Computed values

[LAK on r2SCAN geometries] InAs (F-43m) with S on 6.25% of the As sites (1.1×10²¹ cm⁻³), periodic array of neutral dopants, at the undoped r2SCAN+rVV10 lattice, no spin-orbit coupling (remark: the same calculation in HSE06 missed its lab check): computed change in E_g with doping (host-like valence edge to host-like conduction edge) = -0.067 eV